Calculated properties

crystal, symmetry, system, method, remark, result
pristine TiN(100), -, "one impact of a neutral 50 eV Ar atom, incident at 55° from the normal, on a line that passes 1.00 Å from N at the top and 0.68 Å from Ti 0.2 Å below the top, slab at 0 K, depths below the host's highest atom, negative above it", r2SCAN molecular dynamics, "one trajectory, not a mean", depth of the projectile (at 26 fs) -1.81 Å; depth of the projectile (at 30.5 fs) -1.48 Å; depth of the projectile (at 44.7 fs) -1.03 Å; depth of the projectile (at 59.2 fs) -1.66 Å; depth of the projectile (at 76.9 fs) -2.79 Å; depth of the projectile (at 94.6 fs) -3.93 Å
intermediate of the gas-phase ligand exchange Mo(CH2CHCH2)Cp(CO)2 + AlI3 → MoCpI(CO)2 + Al(CH2CHCH2)I2, -, "singlet state, old and new bonds both present", ωB97X-D3(BJ), -, entropy at 298 K and 1 bar relative to the separated reactants -186.2 J/(mol K); total Hirshfeld charge on the first reactant's atoms 0.20 e
monoclinic ordered In0.125Al0.875N, Cm, "Au(i), atomically ordered alloy", r²SCAN, a lower state may be missing, unpaired electrons (charge +1) 0.0; unpaired electrons (charge 0) 1
clean tungsten (110) surface, -, "ordered monolayer of the sulfonic acid C18H38O3S (R-SO3H → RSO3* + ½ H2, R = octadecyl), Γ = 4.72 molecules nm⁻², 1/cell", optB88-vdW on rev-vdW-DF2 geometries, "this kind of calculation missed its lab check; such changes were mostly too negative; noisy by about 0.05 eV; its size may be too small, as electrons may leak into the layer", change in work function on coating -3.42 eV
hydrogen-terminated Si-face 4H-SiC(0001) surface (one H on each surface Si), -, "band of the symmetric C-H stretch of CH3 bonded to Si (3 modes per cell) at the reacting site after the step Si-H* + SiMe3(NMe2) → Si-SiMe3* + HNMe2, 1.0 nm² surface cell", PBEsol, not checked against measurements; the product may have lower forms, "infrared intensity (per cell, field normal to the surface) 11 km/mol"
"AlN(0001), with OH on three in four of the top Al atoms and H2O on the rest", -, "etch step *Al + *OH + HBr(g) → *Al-Br + H2O(g) (HBr turning OH into H2O), 1.00 nm² cell", RPBE//r2SCAN+rVV10, "not checked against measurements; a higher saddle may lie on the way; other bonds change too; the polar slab has an unscreened field; the saddle covers only a later part of the step; the saddle covers only part of the step; the saddle may be that of another motion; the surface is metastable, as it has a lower form", reverse barrier (from the adsorbed products) -0.19 eV
alpha-Al2O3, R-3c, "Ca on Al's site next to Ge on Al's site, charge +2, spin 1, about C1 symmetry, nucleus: O with 4 Al at 1.88 to 2.15 Å and 1 O at 2.13 Å, 7.14 Å from the atom with the most spin", HSE06, -, isotropic ¹⁷O hyperfine coupling a -29.1 MHz; axial ¹⁷O hyperfine coupling b (A∥ = a + 2b) -39.7 MHz; quadrupole coupling eQVzz/h of ¹⁷O -8.30 MHz; field-gradient asymmetry η 0.39; net spin on the atom (in its Voronoi cell) 0.482 electrons; net s spin on the atom (in its PAW sphere) 0.011 electrons
Sc-substituted polar orthorhombic Hf0.5Zr0.5O2 with Sc on 12.5% of cation sites and 3.12% of the O sites vacant to compensate it, -, "+2% biaxially strained (001) film, disorder represented by a single Hf14Zr14Sc4O62 SQS, concerted polarization flip along the tetragonal pathway", PBEsol, the same calculation in r2SCAN+rVV10 missed its lab check; the tetragonal structure is distorted; real films switch at far lower fields, intrinsic coercive field from the path's steepest slope (forward) 6.4 MV/cm; intrinsic coercive field from the path's steepest slope (backward) 5.6 MV/cm
wet-etch step in which aqueous HF2⁻ breaks the In-O bond of the In2O3 cluster model InF2(H2O)-OIn(OH)2(H2O), -, "microsolvated by 3 extra waters, 1 mol/L etchant, metal binds the entering ligand first", r2SCAN-D4/SMD//B3LYP-D4, "this method missed its lab check; the change with temperature is unreliable; the metal has fewer neighbors than in many solids, so may react far more easily than its film; the metal may hold too few waters; ωB97M-V's barriers on metals are below measured ones; forms with a further bridge, which can be much lower, were left out", "log10 of the Eyring rate per bond in s⁻¹ (80 °C, 1 mol/L of etchant) 6.4"
hexagonal titanium diboride (TiB2), P6/mmm, Ir(B), r²SCAN, -, Bader charge of Ir -1.78 e; magnetic moment of Ir 0 μB; relaxation volume 18.5 Å³; shortest Ir-B distance 1.97 Å; shortest Ir-Ti distance 2.49 Å
monoclinic zirconia, P21/c, "(Y(Zr)–Sc(Zr)) defect complex, charge -1, spin 1/2, about C1 symmetry, nucleus: Sc with 7 O at 2.08 to 2.28 Å, part of the defect, 2.15 Å from the atom with the most spin", HSE06, transition-metal guests' couplings missed their lab check; this charge is never the stable one, isotropic ⁴⁵Sc hyperfine coupling a -13.4 MHz; axial ⁴⁵Sc hyperfine coupling b (A∥ = a + 2b) 0.34 MHz
H interstitial in the interfacial region of amorphous Al2O3 on the (-201) surface of β-Ga2O3, -, "4.3 Å into the β-Ga2O3 from interface 1, bonded to 1 O at charge +1, bonded to 2 Ga at charge -1", TASK, one site in one model; the same calculation in HSE06 missed its lab check, transition level above valence band of β-Ga2O3 (+1/-1) 3.77 eV
cubic ordered Ga0.75Al0.25P, P-43m, "Zn(Ga), atomically ordered alloy", HSE06 + a hydrogenic model with r2SCAN's band mass, not checked against measurements, transition level above valence band (0/-1) 0.08 eV; transition level below conduction band (0/-1) 2.21 eV
"CH2CH2OH* on CH2CHCH2-precovered Ru(0001), 2.9 CH2CHCH2 nm⁻²", -, supercell area of 1.02 nm², RPBE//rev-vdW-DF2, the same calculation in rev-vdW-DF2 missed its lab check on clean surfaces, "formation energy (against CH4(g), H2O(g) and H2(g)) 3.06 eV; change in adsorption energy from the clean surface (positive if weaker) 0.55 eV"
wet-chemical oxidation of the Ge-Ge bond in a GeH(GeH3)2-GeH3 cluster representing germanium by aqueous PAA (peracetic acid), -, "3 additional explicit water molecules, 1 M etchant, single-step oxidation", ωB97M-V/SMD//B3LYP-D4, "this method missed its lab check; B3LYP-D4 and ωB97M-V disagree, so the saddle may be misplaced; probably too high, as this functional overestimates saddles with a long O-O bond; ωB97M-V's barriers for Ge and SiGe are far above those from measured etch rates", continuum solvation part of the Gibbs energy barrier at 25 °C -14.6 kJ/mol; zero-point part of the Gibbs energy barrier at 25 °C -1.1 kJ/mol
"added Ta atom in organosilicate glass (SiCOH), methyl-to-silicon ratio 2:3", -, "q = 0, average of the lowest-energy sites of the cells", DD-PBE0 on r2SCAN geometries, not checked against measurements; the glass is a bond-switching model, solution energy (against a free Ta atom) -3.16 eV